Computed values

crystal; symmetry; theory; enthalpy of formation [eV per atom]
Pt₂Ta₃ZrGe₄; P1̄, no. 2; DFT (r2SCAN); -0.45
Hf4N5; C2/m; MACE-MPA-0 (machine-learned potential); -1.82
ordered Mn₈Sn₀.₅Ge₀.₅; C2/m, no. 12; DFT (r2SCAN); 0.47
CaPt2GaPb; P4/nmm; DFT (PBEsol); -0.58